Simulation summary

Within AMSET without the carriers' screening of phonons (r2SCAN's bands fitted to HSE06's, with spin-orbit coupling), As₂Te₃ (P2₁/c, #14) (temperature: 300, bands: hse06, carriers: holes, doping: 19) is found to have a polar optical phonon (POP) fraction of intrinsic hole scattering at 300 K of 80 %, a Fröhlich scattering rate for holes in the pristine material at 300 K of 35.2 per ps, a p-type conductivity at p = 10¹⁹ cm⁻³ and 300 K (AMSET) of 56 S/cm and a Seebeck coefficient calculated with AMSET at 300 K and a hole concentration of 10¹⁹ cm⁻³ of 327 μV/K.
Ag₃CuSi₂Te₆ (P1̄, #2) was studied in AMSET without the carriers' screening of phonons (r2SCAN's bands fitted to HSE06's, with spin-orbit coupling), where its polar optical phonon (POP) fraction of intrinsic hole scattering at 300 K equals 93 %, its p-type power factor anisotropy at 300 K (AMSET, best-axis peak over worst-axis value at the same doping) equals 3.9, its peak thermoelectric power factor (PF) for holes along the most favorable axis calculated with AMSET at 300 K equals 7.2 μW/(cm K²), its p-type conductivity at p = 10¹⁹ cm⁻³ and 300 K (AMSET) equals 101 S/cm and its μ_p from AMSET at 300 K and 10¹⁹ holes/cm³ equals 63 cm²/Vs.
rock-salt PbTe (Fm-3m) was studied in AMSET without the carriers' screening of phonons (r2SCAN's bands fitted to HSE06's, with spin-orbit coupling), where its polar optical phonon (POP) fraction of intrinsic hole scattering at 300 K equals 96 %, its p-type power factor anisotropy at 300 K (AMSET, best-axis peak over worst-axis value at the same doping) equals 1.0, its peak thermoelectric power factor (PF) for holes along the most favorable axis calculated with AMSET at 300 K equals 45.3 μW/(cm K²), its p-type conductivity at p = 10¹⁹ cm⁻³ and 300 K (AMSET) equals 921 S/cm and its μ_p from AMSET at 300 K and 10¹⁹ holes/cm³ equals 575 cm²/Vs.
Within AMSET without the carriers' screening of phonons (r2SCAN's bands fitted to HSE06's, with spin-orbit coupling), AgBiTeSe (R3m, #160) (temperature: 300, bands: hse06, carriers: holes, doping: 19) is found to have a polar optical phonon (POP) fraction of intrinsic hole scattering at 300 K of 84 %, a Fröhlich scattering rate for holes in the pristine material at 300 K of 36.3 per ps, a p-type conductivity at p = 10¹⁹ cm⁻³ and 300 K (AMSET) of 282 S/cm and a Seebeck coefficient calculated with AMSET at 300 K and a hole concentration of 10¹⁹ cm⁻³ of 309 μV/K.
Within r²SCAN, 3R-BN (temperature: 300, carriers: holes, doping: 19) is found to have a polar optical phonon (POP) fraction of intrinsic hole scattering at 300 K of 5 %, a Fröhlich scattering rate for holes in the pristine material at 300 K of 1.8 per ps, a hole deformation potential Ξ_h of 2.5 eV, an AMSET input high-frequency relative permittivity of 3.7 and an ε_static as supplied to AMSET of 5.0.
SnTe (R3m, #160) (temperature: 300, bands: hse06, carriers: holes, doping: 19) was studied in AMSET without the carriers' screening of phonons (r2SCAN's bands fitted to HSE06's, with spin-orbit coupling), where its polar optical phonon (POP) fraction of intrinsic hole scattering at 300 K equals 76 %, its Fröhlich scattering rate for holes in the pristine material at 300 K equals 19.1 per ps, its p-type conductivity at p = 10¹⁹ cm⁻³ and 300 K (AMSET) equals 776 S/cm and its Seebeck coefficient calculated with AMSET at 300 K and a hole concentration of 10¹⁹ cm⁻³ equals 178 μV/K.